formula; space group; case; method; remark; result
BaNb5O8 (barium niobium oxide); #83; -0.75% equibiaxial strain in (001); hybrid DFT (HSE06); -; "mean density of states in a window of roughly ±0.4 eV centred on EF 0.121 states/eV per atom; strain energy per atom 1.873 meV per atom; direction-averaged in-plane stress σip (positive for tension) -3.299 GPa"
BaTa7O9 (barium tantalum oxide); #123; -; DFT (r2SCAN); -; mean density of states in a window of roughly ±0.4 eV centred on EF 0.189 states/eV per atom
MgZr3C2 (magnesium zirconium carbide); #194; -; DFT (r2SCAN); -; mean density of states in a window of roughly ±0.4 eV centred on EF 0.512 states/eV per atom
intermetallic Ir2HgGa; #225; -; LAK; doubtful; mean density of states in a window of roughly ±0.4 eV centred on EF 0.337 states/eV per atom
intermetallic Fe3PtPdNi7; #47; sheared by +5.4% between the [010] and [001] axes; DFT (PBEsol); -; "mean density of states in a window of roughly ±0.4 eV centred on EF 0.950 states/eV per atom; spin polarization near EF -60.45 %; maximum site-projected spin moment 2.936 μ_B; strain energy per atom 14.47 meV per atom; shear stress component 7.500 GPa"
Y2FeC (yttrium iron carbide); #71; ↑↓↑↓ spin stacking of (110) planes; DFT (r2SCAN); -; "mean density of states in a window of roughly ±0.4 eV centred on EF 0.544 states/eV per atom; maximum site-projected spin moment 2.257 μ_B; energy relative to the ferromagnetically initialized state -137.9 meV per Fe atom"
V2CrRh9; P4/mmm; on the lattice of V2CrCo9; DFT (r2SCAN); -; "mean density of states in a window of roughly ±0.4 eV centred on EF 0.562 states/eV per atom; spin polarization near EF 24.18 %; VRH shear modulus G 354.1 GPa; Hill Young's modulus EH 925.7 GPa; C11 1107 GPa; C12 645.7 GPa"
intermetallic Mg4Ta2Ni3Pd3; #123; keeping the Mg4Ta2Pd3Pt3 lattice; DFT (PBEsol); -; mean density of states in a window of roughly ±0.4 eV centred on EF 0.592 states/eV per atom
AgSb2F12; #2; -1.6% equibiaxial strain in (001); DFT (LDA); doubtful: the average over energy may be far from the value at the Fermi level itself, and can even change the other way; mean density of states in a window of roughly ±0.4 eV centred on EF 0.261 states/eV per atom
TaW4MoN6; P3m1; -; r2SCAN-L; -; mean density of states in a window of roughly ±0.4 eV centred on EF 0.681 states/eV per atom
intermetallic Ag5Pd5Sn2; #47; ordered Pmmm structure with 67% unlike-atom pairs; vdW-DF3-opt2; -; mean density of states in a window of roughly ±0.4 eV centred on EF 0.332 states/eV per atom
Y3Au4As4 (yttrium gold arsenide); #71; -; HISS; -; mean density of states in a window of roughly ±0.4 eV centred on EF 0.298 states/eV per atom
ordered Hf0.75Zr0.25Fe; #139; ordered I4/mmm structure with 50% unlike-atom pairs; DFT (r2SCAN); -; "mean density of states in a window of roughly ±0.4 eV centred on EF 0.442 states/eV per atom; E − E(P4/mmm ordering) 0.637 meV per atom"
BaIrRhO6 (barium iridium rhodium oxide); #162; -; DFT (LDA); -; "mean density of states in a window of roughly ±0.4 eV centred on EF 0.659 states/eV per atom; maximum site-projected spin moment 0.000 μ_B"
ordered In0.75Al0.25Sb; #15; -; DFT (PBEsol); -; "mean density of states in a window of roughly ±0.4 eV centred on EF 0.536 states/eV per atom; E_rel (reference: C2/m ordering, 42% unlike pairs) -1.535 meV per atom"
intermetallic Pd20AgAu3; #139; uniaxially strained by +2.4% along [110], zero transverse strain; hybrid DFT (HSE06); doubtful: the differences between the cells may be largely numerical noise or rounding; mean density of states in a window of roughly ±0.4 eV centred on EF 1.006 states/eV per atom